Simulation summary

Compound; Symmetry; Functional; Cell volume per atom [A^3/atom]
LaAuZnSb2; No. 156; vdW-DF3-opt2; 27.5